First-principles data

r2SCAN run on FeNi (Pm-3m, No. 221) (remark: doubtful: it includes the strain energy of another functional's geometry) finished: total energy with respect to the CuPt structure type = 32.37 meV/atom
rSCAN run on CuPt (Pm-3m) (remark: doubtful: it includes the strain energy of another functional's geometry) finished: total energy with respect to the CuPt structure type = 52.49 meV/atom
PET-OMAD-S (machine-learned potential) run on AuAg (P-6m2) finished: total energy with respect to the CuPt structure type = 5.52 meV/atom
PBEsol run on RhCo (P-6m2) (remark: doubtful: it includes the strain energy of another functional's geometry) finished: total energy with respect to the CuPt structure type = -24.56 meV/atom
WC run on ordered Hf0.5Zr0.5 (P-6m2, No. 187) (remark: doubtful: it includes the strain energy of another functional's geometry) finished: total energy with respect to the CuPt structure type = -56.55 meV/atom
MACE-MPA-0 (machine-learned potential) run on FePd (iron palladium) (Pm-3m, No. 221) (remark: not the ground state) finished: total energy with respect to the CuPt structure type = 48.37 meV/atom
r2SCAN run on B2 TiCu (Pm-3m), started as CsCl type (remark: doubtful: it includes the strain energy of another functional's geometry) finished: total energy with respect to the CuPt structure type = -238.7 meV/atom
PET-OMat-S (machine-learned potential) run on NiCu (Pm-3m) finished: total energy with respect to the CuPt structure type = 68.08 meV/atom
r2SCAN run on TaCu (Pm-3m), started as CsCl type finished: total energy with respect to the CuPt structure type = -113.4 meV/atom
MACE-MPA-0 (machine-learned potential) run on RuCo (Cmmm, No. 65) finished: total energy with respect to the CuPt structure type = 191.5 meV/atom
MACE-MPA-0 (machine-learned potential) run on TiIn (P-6m2, No. 187) finished: total energy with respect to the CuPt structure type = -19.36 meV/atom